## the reaction Rh(Me-amd)(CO)2* → Rh(Me-amd)(CO)* + CO* on Rh(111) precovered with 10.2 O per nm², 1.57 nm² cell, Me-amd: N,N'-dimethylacetamidinate
rev-vdW-DF2 results
breaking Rh-C bond distance at the TS: 2.66 Å
absolute value of the transition-state imaginary frequency, frozen slab: 184 cm^-1
net charge on the adsorbate at the saddle point (Bader partitioning): 0.71 e
ZPE correction to the forward barrier: -0.03 eV